{"formula": "Ba₂MgAg₃Sb₄", "sg": "P4̄m2", "xc": "r2SCAN+rVV10", "mean interband ε2 from 800 to 2500 nm": 3.8}
{"formula": "Pd₆AgGa", "sg": "P4/mmm", "xc": "r2SCAN", "mean interband ε2 from 800 to 2500 nm": 37}
{"formula": "La5Pt2Ge5", "sg": "C2/m", "xc": "r2SCAN", "mean interband ε2 from 800 to 2500 nm": 33}
{"formula": "Nb₃PdC", "sg": "Cmcm", "xc": "r2SCAN", "mean interband ε2 from 800 to 2500 nm": 50}